formula & symmetry & system & method & remark & highest optical phonon frequency at Γ [cm^-1] \\
\hline
1T-SnSe2 & P-3m1 & at 4 GPa & r2SCAN+D3(BJ) & without LO-TO splitting & 257 \\
PtMgCuSb & F-43m & - & DFT (PBEsol) & without LO-TO splitting & 239 \\
InK2TlCl4 & P2/m & - & DFT (LDA) & without LO-TO splitting & 163 \\
Sn2TiHf3 & Fmm2 & - & PET-OMat-S (machine-learned potential) & without LO-TO splitting & 259 \\
Al3Co2Nb3 & P-62m & - & DFT (PBEsol) & without LO-TO splitting & 334 \\
Al3GaN3As & Pm & -0.8% uniaxial strain along [100] & DFT (r2SCAN) & without LO-TO splitting & 729 \\
NiFe5 & P4/mmm & - & PET-OMat-S (machine-learned potential) & not the ground state; without LO-TO splitting & 308 \\
ZnPbBe2Te4 & P3m1 & on the lattice of Be2HgZnTe4 & SevenNet-0 (machine-learned potential) & without LO-TO splitting & 455 \\